Computed values

transition-state theory on optB88-vdW//r2SCAN+rVV10 predicts that the reaction N-H* + MoO2Br2 → N-MoO2Br* + HBr on amorphous Si3N4 with 4.3 NH2 and 4.3 NH per nm² (1.16 nm² cell, gas at 10 Pa) (remark: r2SCAN+rVV10 missed its lab check on sticking probabilities; its edge-sharing tetrahedra may be unusually reactive; one patch of a glass that a learned potential made; the slab has a lower form; with estimated vibrations) has a log10[k(250 °C)/s⁻¹] for the adsorbed precursor state reacting of 7.9.
transition-state theory on HSE06-D3(BJ)//r2SCAN+rVV10 predicts that the reaction toluidine → C7H8N* + H* (by N-H scission, opening one of the surface's Si-O bonds; toluidine = p-toluidine) on methyl-terminated amorphous SiO$_2$ with residual OH (2.8 Si-CH$_3$ and 1.4 OH per nm²), a model of SiOCH (in-plane cell area 1.45 nm², pressure of the gas 10 Pa) (remark: r2SCAN+rVV10 missed its lab check on sticking probabilities; one patch of a glass that a learned potential made; the slab may have a lower form; with estimated vibrations) has a log10[k(250 °C)/s⁻¹] for the adsorbed precursor state reacting of -5.4.
transition-state theory on optB88-vdW//r2SCAN+rVV10 predicts that the reaction O-H* + Hf(MeCp)2Me2 → O-Hf(MeCp)2Me* + CH4 (Hf(MeCp)2Me2 = dimethylbis(methylcyclopentadienyl)hafnium) at a full inhibitor layer of butanethiol (bound by BuSH + OH* → C4H9S* + H2O; 3.3 per nm²) on a-HfO$_2$ with an OH site density of 6.7 sites/nm² (in-plane cell area 1.19 nm², pressure of the gas 10 Pa) (remark: not checked against measurements; a surface atom is drawn up, over an unknown barrier; an unconfirmed saddle; one patch of a glass that a learned potential made; with estimated vibrations) has a log10[k(250 °C)/s⁻¹] for the adsorbed precursor state reacting of -8.8.
transition-state theory on rev-vdW-DF2//r2SCAN+rVV10 gives the reaction Ru(EtCp)2 → Ru(EtCp)* + EtCp* (Ru(EtCp)2 = bis(ethylcyclopentadienyl)ruthenium) at a full inhibitor layer of acetylacetone (enol) (bound by Hacac → C5H7O2* + ½ H2; 2.7 per nm²) on W(110) (clean surface) (in-plane cell area 1.48 nm², pressure of the gas 10 Pa) (remark: not checked against measurements; a structure isn't fully relaxed; from a constrained structure, not a true saddle; the inhibitors move aside, over an unknown barrier; with estimated vibrations) a log10[k(250 °C)/s⁻¹] for the adsorbed precursor state reacting of -36.1.
transition-state theory on HSE06-D3(BJ)//r2SCAN+rVV10 predicts that the reaction W(CO)6 → W(CO)5* + CO at a full inhibitor layer of aniline (bound by aniline + OH* → C6H6N* + H2O; 4.5 per nm²), less one molecule per cell, on a-Al$_2$O$_3$ with an OH site density of 7.2 sites/nm² (in-plane cell area 1.11 nm², pressure of the gas 10 Pa) (remark: not checked against measurements; from a constrained structure, not a true saddle; one patch of a glass that a learned potential made; the slab has a lower form; with estimated vibrations) has a log10[k(250 °C)/s⁻¹] for the adsorbed precursor state reacting of -15.8.
transition-state theory on rev-vdW-DF2//r2SCAN+rVV10 gives the reaction MoCl5 → MoCl4* + Cl* at a full inhibitor layer of acetic acid (bound by AcOH → C2H3O2* + ½ H2; 7.6 per nm²), less one molecule per cell, on Ru(0001) (clean surface) (in-plane cell area 1.57 nm², pressure of the gas 10 Pa) (remark: not checked against measurements; from a constrained structure, not a true saddle; the adsorbed precursor is ionized, so this holds only at about one per cell; the inhibitors move aside, over an unknown barrier; the top may be a constrained point on the way into the layer; with estimated vibrations) a log10[k(400 °C)/s⁻¹] for the adsorbed precursor state reacting of 5.9.